Q: What does AM05 give for the (100) tetragonal BiYSe surface in P4/nmm, tetragonal (thickness t = 6.3 Å)?
A: The work function is 4.24 eV.